formula & space group & system & functional & computed E_gap [eV] \\
\hline
Mg5 Pt2(001) surface & No. 15 & film 3.7 angstroms in thickness & DFT (PBEsol) & 0.00 \\